At the PBE+U level, Ba₂MnIn₂O₆ (I4/mmm, no. 139) shows a net magnetization of 0.4 μ_B/atom.

At the vdW-DF-C09 level, ZrTi₇N₈ (C2/m, no. 12) shows a calculated E_g of 0.0 eV.

At the MACE-MPA-0 (machine-learned potential) level, Mg₃CuO₄ (Cm, no. 8) shows a bulk modulus K of 129 GPa.

At the DFT-PBE level, VSi₃C₄ (P3m1, no. 156) shows a density of 3.502 g/cm³, a mean distance to the closest neighbouring atom of 1.905 Å, a cell parameter a of 3.107 Å, a c-axis lattice parameter of 10.40 Å and an avg. NN distance at the V site (4 neighbors) of 1.973 Å.